Computed values

According to DFT-r2SCAN, WS3 [Pm-3m] (+4.5% biaxial strain in the (001) plane, other dimensions held) (remark: doubtful) has a lowest optical phonon frequency at Γ (imaginary shown as negative) of -188.1 cm⁻¹.
According to PET-OMat-S (machine-learned potential), ordered In$_{0.5}$Ga$_{0.5}$Sb [P3m1] has a lowest optical phonon frequency at Γ (imaginary shown as negative) of 32.03 cm⁻¹.
According to DFT-PBEsol, α-Ta$_{2}$C (-2.4% equibiaxial strain in (0001)) has a lowest optical phonon frequency at Γ (imaginary shown as negative) of 131.8 cm⁻¹.
At the DFT-PBEsol level, Re$_{3}$SnC [Pm-3m] shows a lowest optical phonon frequency at Γ (imaginary shown as negative) of -123.5 cm⁻¹.